DFT results

Formula  Case  Method  Remark  Result
a 6-atom W cluster on bare monoclinic WO3(001)  lowest form found, unreacted with the surface  GGA-PBEsol  the same calculation in r2SCAN+rVV10 missed its lab check; may include a change of the surface itself; an atom lies within the surface; includes the cost of raising sunken adatoms to the surface; rests on an intact structure that is metastable against reacting with the surface  island binding energy per atom with respect to well-separated adatoms (> 0 if bound) -0.50 eV; binding energy of one atom to the rest of the adsorbed cluster, relative to an isolated adatom (positive if bound) -0.70 eV
ZrN(100)-supported Fe_2 cluster (bare support)  minimum-energy configuration found, non-reacted with the surface  RPBE  the same calculation in r2SCAN+rVV10 missed its lab check  island binding energy per atom with respect to well-separated adatoms (> 0 if bound) 0.33 eV; binding energy of one atom to the rest of the adsorbed cluster, relative to an isolated adatom (positive if bound) 0.67 eV; energy per atom relative to the bulk metal 1.59 eV; cohesive energy per atom of the adsorbed cluster, including its bonding to the surface, vs. free atoms (positive = bound) 2.68 eV
a 5-atom Re cluster on hydroxylated α-Al2O3(0001), with 15.3 bridging OH per nm²  lowest form found, unreacted with the surface  GGA-PBEsol  the same calculation in r2SCAN+rVV10 missed its lab check; rests on an intact structure that is metastable against reacting with the surface  island binding energy per atom with respect to well-separated adatoms (> 0 if bound) 4.23 eV; binding energy of one atom to the rest of the adsorbed cluster, relative to an isolated adatom (positive if bound) 5.74 eV; energy per atom relative to the bulk metal 3.89 eV; cohesive energy per atom of the adsorbed cluster, including its bonding to the surface, vs. free atoms (positive = bound) 4.90 eV; fragmentation energy into adsorbed clusters of 3 and 2 atoms 6.53 eV
Al_2 on W(110)-(2×1)-O (0.5 ML, threefold hollow sites)  lowest-energy isomer located, incl. any surface reaction  r²SCAN+rVV10  this method missed its lab check; it reacts with the surface, and a lower structure may well be missing  island binding energy per atom with respect to well-separated adatoms (> 0 if bound) 0.62 eV; energy per atom relative to the bulk metal -0.23 eV; cohesive energy per atom of the adsorbed cluster, including its bonding to the surface, vs. free atoms (positive = bound) 3.97 eV
Pd_6 cluster on uncovered β-Si3N4(0001)  minimum-energy configuration found, non-reacted with the surface  rev-vdW-DF2  the same calculation in r2SCAN+rVV10 missed its lab check; a larger cell may hold a lower, longer shape; the surface is metastable, as it has a lower form; the flat form isn't level  island binding energy per atom with respect to well-separated adatoms (> 0 if bound) -0.10 eV; binding energy of one atom to the rest of the adsorbed cluster, relative to an isolated adatom (positive if bound) -0.10 eV; energy per atom relative to the bulk metal 0.08 eV; cohesive energy per atom of the adsorbed cluster, including its bonding to the surface, vs. free atoms (positive = bound) 3.95 eV; fragmentation energy into adsorbed clusters of 4 and 2 atoms -0.30 eV; fragmentation energy into adsorbed clusters of 3 and 3 atoms -0.77 eV
a 5-atom Fe cluster on bare rutile TiO2(110)  lowest form found, unreacted with the surface  rev-vdW-DF2  the same calculation in r2SCAN+rVV10 missed its lab check; depends on the slab's thickness  island binding energy per atom with respect to well-separated adatoms (> 0 if bound) 0.51 eV; binding energy of one atom to the rest of the adsorbed cluster, relative to an isolated adatom (positive if bound) 0.62 eV; energy per atom relative to the bulk metal 1.63 eV; cohesive energy per atom of the adsorbed cluster, including its bonding to the surface, vs. free atoms (positive = bound) 3.40 eV; fragmentation energy into adsorbed clusters of 3 and 2 atoms 1.42 eV
cluster of 2 Pd atoms on a single layer of 1T-HfS2  minimum-energy configuration found, non-reacted with the surface  GGA-PBEsol  the same calculation in r2SCAN+rVV10 missed its lab check; rests on an intact structure that is metastable against reacting with the surface  island binding energy per atom with respect to well-separated adatoms (> 0 if bound) -0.38 eV; binding energy of one atom to the rest of the adsorbed cluster, relative to an isolated adatom (positive if bound) -0.77 eV; energy per atom relative to the bulk metal 0.79 eV; cohesive energy per atom of the adsorbed cluster, including its bonding to the surface, vs. free atoms (positive = bound) 3.66 eV
adsorbed antimony cluster of 6 atoms on single-layer MoSe2  minimum-energy configuration found, non-reacted with the surface  GGA-PBEsol  the same calculation in r2SCAN+rVV10 missed its lab check  island binding energy per atom with respect to well-separated adatoms (> 0 if bound) 2.33 eV; binding energy of one atom to the rest of the adsorbed cluster, relative to an isolated adatom (positive if bound) 2.84 eV; cohesive energy per atom of the adsorbed cluster, including its bonding to the surface, vs. free atoms (positive = bound) 2.66 eV; fragmentation energy into adsorbed clusters of 4 and 2 atoms 1.47 eV; fragmentation energy into adsorbed clusters of 3 and 3 atoms 2.74 eV
a 4-atom Nb cluster on θ-TaN(0001), with a full layer of NH in the places of the next N  lowest form found, unreacted with the surface  r²SCAN+rVV10  this method missed its lab check; a larger cell may hold a lower, longer shape; rests on an intact structure that is metastable against reacting with the surface; the program warned about an electronic state; the slab's magnetism may be an artefact; an idealized termination  island binding energy per atom with respect to well-separated adatoms (> 0 if bound) -0.22 eV; binding energy of one atom to the rest of the adsorbed cluster, relative to an isolated adatom (positive if bound) 0.68 eV; energy per atom relative to the bulk metal 1.85 eV; cohesive energy per atom of the adsorbed cluster, including its bonding to the surface, vs. free atoms (positive = bound) 4.91 eV; fragmentation energy into adsorbed clusters of 2 and 2 atoms 0.28 eV
a 2-atom Nb cluster on monolayer 1T-SnS2  lowest form found, including any reaction with the surface  r²SCAN+rVV10  this method missed its lab check; it reacts with the surface, and a lower structure may well be missing  island binding energy per atom with respect to well-separated adatoms (> 0 if bound) 0.74 eV; energy per atom relative to the bulk metal 0.26 eV; cohesive energy per atom of the adsorbed cluster, including its bonding to the surface, vs. free atoms (positive = bound) 6.50 eV
a 4-atom Mn cluster on Ta(110)  lowest form found, unreacted with the surface  GGA-PBEsol  the same calculation in r2SCAN+rVV10 missed its lab check  island binding energy per atom with respect to well-separated adatoms (> 0 if bound) 0.19 eV; binding energy of one atom to the rest of the adsorbed cluster, relative to an isolated adatom (positive if bound) 0.26 eV; cohesive energy per atom of the adsorbed cluster, including its bonding to the surface, vs. free atoms (positive = bound) 4.00 eV; fragmentation energy into adsorbed clusters of 2 and 2 atoms 0.39 eV
GaN(10-10)-supported Nb_6 cluster (bare support)  minimum-energy configuration found, non-reacted with the surface  HSE06+D3(BJ)//r²SCAN+rVV10  the same calculation in r2SCAN+rVV10 missed its lab check; the intact adatom is only metastable; a larger cell may hold a lower, longer shape; rests on an intact structure that is metastable against reacting with the surface; the program warned about an electronic state; the flat form isn't level  island binding energy per atom with respect to well-separated adatoms (> 0 if bound) 0.67 eV
adsorbed tantalum cluster of 3 atoms on single-layer MoTe2  minimum-energy configuration found, non-reacted with the surface  GGA-PBEsol  the same calculation in r2SCAN+rVV10 missed its lab check; rests on an intact structure that is metastable against reacting with the surface  island binding energy per atom with respect to well-separated adatoms (> 0 if bound) 2.46 eV; binding energy of one atom to the rest of the adsorbed cluster, relative to an isolated adatom (positive if bound) 4.28 eV; energy per atom relative to the bulk metal 3.71 eV; cohesive energy per atom of the adsorbed cluster, including its bonding to the surface, vs. free atoms (positive = bound) 5.22 eV
a 6-atom Ti cluster on bare monoclinic HfO2(-111)  lowest form found, unreacted with the surface  HSE06+D3(BJ)//r²SCAN+rVV10  the same calculation in r2SCAN+rVV10 missed its lab check; rests on an intact structure that is metastable against reacting with the surface  island binding energy per atom with respect to well-separated adatoms (> 0 if bound) 0.94 eV; cohesive energy per atom of the adsorbed cluster, including its bonding to the surface, vs. free atoms (positive = bound) 3.58 eV
a 4-atom Mn cluster on α-cristobalite SiO2(101) with 2.4 OSiMe3 and 2.4 OH per nm²  lowest form found, unreacted with the surface  r²SCAN+rVV10  this method missed its lab check; an atom lies within the surface; may include a change of the surface itself; includes the cost of raising sunken adatoms to the surface; rests on an intact structure that is metastable against reacting with the surface; its magnetic state differs between methods  island binding energy per atom with respect to well-separated adatoms (> 0 if bound) 0.86 eV; binding energy of one atom to the rest of the adsorbed cluster, relative to an isolated adatom (positive if bound) 1.61 eV
Ir_5 on clean monoclinic ZrO2(-111)  minimum-energy configuration found, non-reacted with the surface  GGA-PBEsol  the same calculation in r2SCAN+rVV10 missed its lab check; rests on an intact structure that is metastable against reacting with the surface  island binding energy per atom with respect to well-separated adatoms (> 0 if bound) 2.03 eV; binding energy of one atom to the rest of the adsorbed cluster, relative to an isolated adatom (positive if bound) 2.53 eV; fragmentation energy into adsorbed clusters of 3 and 2 atoms 3.07 eV
a 5-atom Re cluster on Si(111), with one CH3 on each top Si atom  lowest form found, unreacted with the surface  r²SCAN+rVV10  this method missed its lab check; rests on an intact structure that is metastable against reacting with the surface  island binding energy per atom with respect to well-separated adatoms (> 0 if bound) 3.46 eV; fragmentation energy into adsorbed clusters of 3 and 2 atoms 6.80 eV
MgO(100)-supported Mg_6 cluster (bare support)  minimum-energy configuration found, non-reacted with the surface  GGA-PBEsol  the same calculation in r2SCAN+rVV10 missed its lab check; a larger cell may hold a lower, longer shape  island binding energy per atom with respect to well-separated adatoms (> 0 if bound) 0.35 eV; binding energy of one atom to the rest of the adsorbed cluster, relative to an isolated adatom (positive if bound) 0.59 eV; energy per atom relative to the bulk metal 0.90 eV; cohesive energy per atom of the adsorbed cluster, including its bonding to the surface, vs. free atoms (positive = bound) 0.82 eV; fragmentation energy into adsorbed clusters of 4 and 2 atoms 0.87 eV; fragmentation energy into adsorbed clusters of 3 and 3 atoms 1.10 eV
Pd_2 cluster adsorbed on Ti(0001)  minimum-energy configuration found, non-reacted with the surface  RPBE  the same calculation in r2SCAN+rVV10 missed its lab check; the slab's magnetism may be an artefact  island binding energy per atom with respect to well-separated adatoms (> 0 if bound) 0.03 eV; binding energy of one atom to the rest of the adsorbed cluster, relative to an isolated adatom (positive if bound) 0.06 eV; cohesive energy per atom of the adsorbed cluster, including its bonding to the surface, vs. free atoms (positive = bound) 4.26 eV
Re_6 cluster on an h-BN monolayer  minimum-energy configuration found, non-reacted with the surface  rev-vdW-DF2  the same calculation in r2SCAN+rVV10 missed its lab check; a cluster changed between flat and heaped in this method; the flat form isn't level  island binding energy per atom with respect to well-separated adatoms (> 0 if bound) 4.48 eV; energy per atom relative to the bulk metal 3.41 eV; cohesive energy per atom of the adsorbed cluster, including its bonding to the surface, vs. free atoms (positive = bound) 4.67 eV; fragmentation energy into adsorbed clusters of 4 and 2 atoms 8.16 eV; fragmentation energy into adsorbed clusters of 3 and 3 atoms 9.16 eV
Bi_4 cluster adsorbed on Pt(111)  minimum-energy configuration found, non-reacted with the surface  GGA-PBEsol  the same calculation in r2SCAN+rVV10 missed its lab check  island binding energy per atom with respect to well-separated adatoms (> 0 if bound) -0.33 eV; cohesive energy per atom of the adsorbed cluster, including its bonding to the surface, vs. free atoms (positive = bound) 4.46 eV; fragmentation energy into adsorbed clusters of 2 and 2 atoms -0.52 eV
a 2-atom Al cluster on TiN(111), with a full layer of F in the places of the next N  lowest form found, unreacted with the surface  RPBE  the same calculation in r2SCAN+rVV10 missed its lab check; the intact adatom is only metastable; rests on an intact structure that is metastable against reacting with the surface; an idealized termination  island binding energy per atom with respect to well-separated adatoms (> 0 if bound) -0.06 eV; binding energy of one atom to the rest of the adsorbed cluster, relative to an isolated adatom (positive if bound) -0.11 eV
a 3-atom Zn cluster on Al(111)  lowest form found, unreacted with the surface  r²SCAN+rVV10  this method missed its lab check  island binding energy per atom with respect to well-separated adatoms (> 0 if bound) 0.29 eV; binding energy of one atom to the rest of the adsorbed cluster, relative to an isolated adatom (positive if bound) 0.54 eV; energy per atom relative to the bulk metal 0.44 eV; cohesive energy per atom of the adsorbed cluster, including its bonding to the surface, vs. free atoms (positive = bound) 1.25 eV
cluster of 6 Sb atoms on a single layer of 1T-PtSe2  minimum-energy configuration found, non-reacted with the surface  HSE06+D3(BJ)//r²SCAN+rVV10  the same calculation in r2SCAN+rVV10 missed its lab check; the intact adatom is only metastable  island binding energy per atom with respect to well-separated adatoms (> 0 if bound) 1.79 eV